Calculated properties

## YAgS2 (C2), (100) facet, 13.3-Å-thick slab
TASK results
electron affinity (EA): 3.64 eV

## Mg2SeI2 (R-3m), isolated sheet, 1-layer-thick film
optB88-vdW results
electron affinity (EA): 3.48 eV

## RbCl2 (I4/mmm), (100) facet, 11.2-Å-thick slab
HSE06 hybrid DFT results
electron affinity (EA): 2.93 eV

## InGa3AlSb5 (Cm), (010) surface, 4.4 Å film
HSE06 hybrid DFT results
electron affinity (EA): 3.63 eV

## GaAl4P2As3 (I-4m2), (100) facet, 4.0-Å-thick slab
r2SCAN+rVV10 results
electron affinity (EA): 3.56 eV

## NaAlP2Se6 (C2), isolated sheet, 3-layer
rVV10 results
electron affinity (EA): 4.41 eV

## LiFeCl4 (I-4), (100) surface, 8.4 Å film
DFT-LDA results
electron affinity (EA): 6.33 eV

## CdO, thin film exposing the (101) face, ~10 Å thick, outermost Cd replaced by Mg
GGA-PBEsol results
electron affinity (EA): 4.36 eV

## Pt2S3Se (P21/m), isolated sheet, 2-layer
HSE06+D3 results
electron affinity (EA): 4.50 eV

## AgSbS2 (P2/c), (100) facet, 9.8-Å-thick slab
DFT-LDA results
electron affinity (EA): 4.46 eV

## Ba4SbTe2Br (I4/mmm), (100) facet, 3.4-Å-thick slab
rev-vdW-DF2 results
electron affinity (EA): 2.64 eV

## Cs2GeCl5Br (I4mm), (100) facet, 7.3-Å-thick slab
DFT-LDA results
electron affinity (EA): 4.68 eV